Calculated properties

Calculations on MgCp2 adsorbed on fluorinated anatase TiO2(101), with 5.2 terminal F and 5.2 bridging F per nm² (molecular adsorption, coverage 0.86 nm⁻²) with r2SCAN+rVV10 (remark: partly dissociated, with a bond stretched by over 18%; the gap nearly closes, so it's sensitive to the cell and method) yield a shortest bond from adsorbate Mg to surface F of 2.00 Å, a largest change in Mg-C bond length on adsorption of 1.418 Å and a largest change in C-C bond length on adsorption of 0.044 Å.